Computed values

AgPt3AlGa in Pmc21 / WC (remark: doubtful: it includes the strain energy of another functional's geometry) / formation energy referenced to the Pmc21 phases of Ag4AlGa and Pt4AlGa: -42.19 meV per atom
Ag3 Al1 Ga1 Pt1 in Pm / HISS+SOC (remark: doubtful: it includes the strain energy of another functional's geometry) / formation energy referenced to the Pmc21 phases of Ag4AlGa and Pt4AlGa: -60.36 meV per atom